DFT results

Within r²SCAN, gallium vanadate (Cmmm, no. 65) is found to have a harmonic average of the effective mass of holes over crystal directions of 1.751 m0.